| Formula | Space group | Functional | Remark | Result |
|---|---|---|---|---|
| CaCd₂S₃ | Cmmm | AM05 | - | N(E) within ~0.2 eV of E_F 0.172 states/eV per atom |
| MnWSn | P6₃/mmc | GGA-PBE | - | N(E) within ~0.2 eV of E_F 0.808 states/eV per atom; DOS spin polarization near E_F -8.32 %; largest single-site spin moment (m_max) 2.563 μ_B |
| Ga₂PN | R3m | DFT-LDA | - | N(E) within ~0.2 eV of E_F 0.082 states/eV per atom |
| La₂AgGe₃Si₃ | Amm2 | revPBE | - | N(E) within ~0.2 eV of E_F 0.314 states/eV per atom |
| MnTe | P6₃/mmc | GGA-PBE | doubtful | N(E) within ~0.2 eV of E_F 0.313 states/eV per atom |
| Fe₄Co₃Pd | P4/mmm | DFT-LDA | - | N(E) within ~0.2 eV of E_F 0.813 states/eV per atom; DOS spin polarization near E_F -58.94 %; largest single-site spin moment (m_max) 2.727 μ_B |
| BaLi₂ | P6/mmm | SCAN | - | N(E) within ~0.2 eV of E_F 0.712 states/eV per atom; avg. Fermi velocity v_F 4.622 10⁵ m/s |
| CoFeNi | P3m1 | optB88-vdW | - | N(E) within ~0.2 eV of E_F 1.239 states/eV per atom; avg. Fermi velocity v_F 2.436 10⁵ m/s; DOS spin polarization near E_F -64.15 %; largest single-site spin moment (m_max) 2.452 μ_B |